DFT results

At the r²SCAN+rVV10 level, a-Si–C–H (6 at.% Si, 78 at.% C and 16 at.% H, ρ = 2.163 g/cm³) (remark: a learned potential made the glass; this method failed its lab check; its conductivities tend to be low) shows an Allen-Feldman thermal conductivity at 100 K of 0.399 W/(m K), an Allen-Feldman thermal conductivity at 150 K of 0.675 W/(m K), an Allen-Feldman thermal conductivity at 200 K of 0.924 W/(m K), an Allen-Feldman thermal conductivity at 250 K of 1.14 W/(m K), an Allen-Feldman thermal conductivity at 400 K of 1.57 W/(m K) and an Allen-Feldman thermal conductivity at 500 K of 1.74 W/(m K).

At the r²SCAN+rVV10 level, a-In0.18As0.44S0.38 (remark: a learned potential made the glass; this method failed its lab check; its conductivities tend to be low) shows an Allen-Feldman thermal conductivity at 600 K of 0.223 W/(m K).

At the r²SCAN+rVV10 level, a-C-Si (20 at.% Si, balance C, ρ = 3.101 g/cm³) (remark: a learned potential made the glass; the glass is under strong stress; this method failed its lab check; its conductivities tend to be low) shows an Allen-Feldman thermal conductivity at 600 K of 1.98 W/(m K).

At the r²SCAN+rVV10 level, a-Al0.67Zr0.27Nb0.06O1.695 (remark: a learned potential made the glass; this method failed its lab check; its conductivities tend to be low) shows an Allen-Feldman thermal conductivity at 100 K of 0.482 W/(m K), an Allen-Feldman thermal conductivity at 150 K of 0.735 W/(m K), an Allen-Feldman thermal conductivity at 200 K of 0.929 W/(m K), an Allen-Feldman thermal conductivity at 250 K of 1.07 W/(m K), an Allen-Feldman thermal conductivity at 400 K of 1.31 W/(m K) and an Allen-Feldman thermal conductivity at 500 K of 1.39 W/(m K).

According to r²SCAN+rVV10, amorphous Si39Ge25S36 (remark: a learned potential made the glass; this method failed its lab check; its conductivities tend to be low) has an Allen-Feldman thermal conductivity at 600 K of 0.333 W/(m K).

At the r²SCAN+rVV10 level, a-Ge0.43Si0.17Se0.4 (remark: a learned potential made the glass; this method failed its lab check; its conductivities tend to be low) shows an Allen-Feldman thermal conductivity at 600 K of 0.230 W/(m K).

According to r²SCAN+rVV10, a-Ta0.64Al0.19Hf0.17O2.225 (remark: a learned potential made the glass; this method failed its lab check; its conductivities tend to be low) has an Allen-Feldman thermal conductivity at 100 K of 0.351 W/(m K), an Allen-Feldman thermal conductivity at 150 K of 0.482 W/(m K), an Allen-Feldman thermal conductivity at 200 K of 0.581 W/(m K), an Allen-Feldman thermal conductivity at 250 K of 0.655 W/(m K), an Allen-Feldman thermal conductivity at 400 K of 0.784 W/(m K) and an Allen-Feldman thermal conductivity at 500 K of 0.827 W/(m K).

According to r²SCAN+rVV10, a-In0.45Zn0.32Ge0.23O1.455 (remark: a learned potential made the glass; this method failed its lab check; its conductivities tend to be low) has an Allen-Feldman thermal conductivity at 100 K of 0.424 W/(m K), an Allen-Feldman thermal conductivity at 150 K of 0.543 W/(m K), an Allen-Feldman thermal conductivity at 200 K of 0.621 W/(m K), an Allen-Feldman thermal conductivity at 250 K of 0.673 W/(m K), an Allen-Feldman thermal conductivity at 400 K of 0.752 W/(m K) and an Allen-Feldman thermal conductivity at 500 K of 0.775 W/(m K).

At the r²SCAN+rVV10 level, a-Ge0.21Te0.12Se0.47S0.2 (remark: a learned potential made the glass; this method failed its lab check; its conductivities tend to be low) shows an Allen-Feldman thermal conductivity at 600 K of 0.131 W/(m K).

At the r²SCAN+rVV10 level, amorphous carbon-hydrogen (60 at.% C and 40 at.% H, ρ = 2.467 g/cm³) (remark: a learned potential made the glass; the glass is under strong stress; this method failed its lab check; its conductivities tend to be low) shows an Allen-Feldman thermal conductivity at 100 K of 0.409 W/(m K), an Allen-Feldman thermal conductivity at 150 K of 0.741 W/(m K), an Allen-Feldman thermal conductivity at 200 K of 1.06 W/(m K), an Allen-Feldman thermal conductivity at 250 K of 1.34 W/(m K), an Allen-Feldman thermal conductivity at 400 K of 1.96 W/(m K) and an Allen-Feldman thermal conductivity at 500 K of 2.22 W/(m K).

At the r²SCAN+rVV10 level, a-Zr0.51Al0.3Y0.19O1.755 (remark: a learned potential made the glass; this method failed its lab check; its conductivities tend to be low) shows an Allen-Feldman thermal conductivity at 600 K of 1.19 W/(m K).

According to r²SCAN+rVV10, amorphous Zr36Ta30Ge22Te12 oxide (remark: a learned potential made the glass; this method failed its lab check; its conductivities tend to be low) has an Allen-Feldman thermal conductivity at 100 K of 0.360 W/(m K), an Allen-Feldman thermal conductivity at 150 K of 0.492 W/(m K), an Allen-Feldman thermal conductivity at 200 K of 0.587 W/(m K), an Allen-Feldman thermal conductivity at 250 K of 0.656 W/(m K), an Allen-Feldman thermal conductivity at 400 K of 0.773 W/(m K) and an Allen-Feldman thermal conductivity at 500 K of 0.811 W/(m K).

At the r²SCAN+rVV10 level, amorphous Sb57S43 (remark: a learned potential made the glass; this method failed its lab check; its conductivities tend to be low) shows an Allen-Feldman thermal conductivity at 600 K of 0.183 W/(m K).

At the r²SCAN+rVV10 level, a-Hf0.48Nb0.22La0.2Ti0.1O2.01 (remark: a learned potential made the glass; this method failed its lab check; its conductivities tend to be low) shows an Allen-Feldman thermal conductivity at 600 K of 0.941 W/(m K).

According to r²SCAN+rVV10, a-In0.46Ga0.28Zn0.2Zr0.06O1.43 (remark: a learned potential made the glass; this method failed its lab check; its conductivities tend to be low) has an Allen-Feldman thermal conductivity at 100 K of 0.454 W/(m K), an Allen-Feldman thermal conductivity at 150 K of 0.594 W/(m K), an Allen-Feldman thermal conductivity at 200 K of 0.688 W/(m K), an Allen-Feldman thermal conductivity at 250 K of 0.752 W/(m K), an Allen-Feldman thermal conductivity at 400 K of 0.850 W/(m K) and an Allen-Feldman thermal conductivity at 500 K of 0.879 W/(m K).

At the r²SCAN+rVV10 level, amorphous Ge31Se53Te16 (remark: a learned potential made the glass; this method failed its lab check; its conductivities tend to be low) shows an Allen-Feldman thermal conductivity at 100 K of 0.133 W/(m K), an Allen-Feldman thermal conductivity at 150 K of 0.142 W/(m K), an Allen-Feldman thermal conductivity at 200 K of 0.146 W/(m K), an Allen-Feldman thermal conductivity at 250 K of 0.148 W/(m K), an Allen-Feldman thermal conductivity at 400 K of 0.150 W/(m K) and an Allen-Feldman thermal conductivity at 500 K of 0.151 W/(m K).

At the r²SCAN+rVV10 level, amorphous Al56Hf44 oxynitride with 13% N (remark: a learned potential made the glass; this method failed its lab check; its conductivities tend to be low) shows an Allen-Feldman thermal conductivity at 600 K of 1.11 W/(m K).

According to r²SCAN+rVV10, (In2O3)0.342(SnO2)0.389(ZnO)0.161(GeO2)0.107 glass (remark: a learned potential made the glass; this method failed its lab check; its conductivities tend to be low) has an Allen-Feldman thermal conductivity at 600 K of 0.865 W/(m K).

At the r²SCAN+rVV10 level, amorphous Sb11Te50Se39 (remark: a learned potential made the glass; this method failed its lab check; its conductivities tend to be low) shows an Allen-Feldman thermal conductivity at 100 K of 0.141 W/(m K), an Allen-Feldman thermal conductivity at 150 K of 0.147 W/(m K), an Allen-Feldman thermal conductivity at 200 K of 0.149 W/(m K), an Allen-Feldman thermal conductivity at 250 K of 0.150 W/(m K), an Allen-Feldman thermal conductivity at 400 K of 0.151 W/(m K) and an Allen-Feldman thermal conductivity at 500 K of 0.152 W/(m K).

According to r²SCAN+rVV10, amorphous Si75Ca25 oxynitride with 51% N (remark: a learned potential made the glass; this method failed its lab check; its conductivities tend to be low) has an Allen-Feldman thermal conductivity at 600 K of 1.18 W/(m K).

At the r²SCAN+rVV10 level, a-Al0.5B0.45Zr0.05O1.525 (remark: a learned potential made the glass; this method failed its lab check; its conductivities tend to be low) shows an Allen-Feldman thermal conductivity at 600 K of 1.15 W/(m K).

At the r²SCAN+rVV10 level, a-Al0.5Ta0.5O2 (remark: a learned potential made the glass; this method failed its lab check; its conductivities tend to be low) shows an Allen-Feldman thermal conductivity at 600 K of 0.924 W/(m K).

At the r²SCAN+rVV10 level, a-In0.66Ga0.34O1.5 (remark: a learned potential made the glass; this method failed its lab check; its conductivities tend to be low) shows an Allen-Feldman thermal conductivity at 600 K of 0.892 W/(m K).

According to r²SCAN+rVV10, a-Ta0.42Hf0.3Sr0.15Zr0.13O2.06 (remark: a learned potential made the glass; this method failed its lab check; its conductivities tend to be low) has an Allen-Feldman thermal conductivity at 600 K of 0.833 W/(m K).